hexagonal TmZnAl (P63/mmc) by r2SCAN meta-GGA => density of states within about 0.2 eV of the Fermi energy 1.823 states/eV per atom, electron spin polarization in an energy window around E_F -73.24 %, largest local spin magnetic moment μ_spin 1.570 μ_B